First-principles data

wurtzite magnesia, (10-10)-oriented surface, thickness t = 11.4 Å by HSE06@PBE -> calculated direct gap E_g,dir 4.637 eV [measured: bulk MgO (Fm-3m): band gap = 7.83 eV]